DFT results

At the r²SCAN+rVV10, Reuss's bound, as under hydrostatic pressure level, PdCrO2 delafossite shows a bulk modulus of 182 GPa.
According to r2SCAN, B27 titanium monosilicide has an energy of formation of -0.79 eV/atom. When it is measured, the formation enthalpy is -39.2 kcal/mol, or -0.85 eV/atom (orthorhombic).